* Y$_{8}$CP$_{3}$Se$_{3}$ (R-3m), Zr$_{Y}$ center (6-fold site), site fraction 1/16: r²SCAN+SOC near-Fermi-level density of states (DOS, window half-width ≈ 0.4 eV) 0.458 states/eV per atom
* SrPt4In (F-43m), Al substituting for In, 1 in 4: vdW-DF3-opt2 near-Fermi-level density of states (DOS, window half-width ≈ 0.4 eV) 0.457 states/eV per atom
* Co$_{3}$AuSb$_{12}$ (R-3), neutral Co$_{Sb}$ center (next to 1 Au, 1 Co and 2 Sb), 32-site supercell: r2SCAN meta-GGA near-Fermi-level density of states (DOS, window half-width ≈ 0.4 eV) 0.301 states/eV per atom, electron spin polarization in an energy window around E$_{F}$ 9.75 %, total spin magnetic moment of the cell 3.228 μB, maximum spin magnetic moment on a single atom 2.121 μB
* NbW2S3Te3 (Cm): HISS near-Fermi-level density of states (DOS, window half-width ≈ 0.4 eV) 0.233 states/eV per atom
* Sr2PdIn2Sn4 (I4/mmm): rev-vdW-DF2 near-Fermi-level density of states (DOS, window half-width ≈ 0.4 eV) 0.502 states/eV per atom
* Y$_{3}$Ag$_{2}$Si$_{4}$ (C2/m), neutral V$_{Y}$ center (site 1 of 2), 27-site supercell: DFT-LDA near-Fermi-level density of states (DOS, window half-width ≈ 0.4 eV) 0.400 states/eV per atom
* HfZr$_{4}$Ag (P4/mmm), neutral C$_{i}$ center, 24-site supercell: DFT-LDA near-Fermi-level density of states (DOS, window half-width ≈ 0.4 eV) 1.023 states/eV per atom
* HfAgZn$_{14}$ (Amm2), neutral V$_{Zn}$ center (next to 1 Ag, 1 Hf and 12 Zn), 32-site supercell: r²SCAN+D3(BJ)-ATM+SOC near-Fermi-level density of states (DOS, window half-width ≈ 0.4 eV) 0.299 states/eV per atom